crystal; space group; theory; volume per atom [Å³ per atom]
BiMgHg; P4/nmm; SevenNet-0 (machine-learned potential); 26.6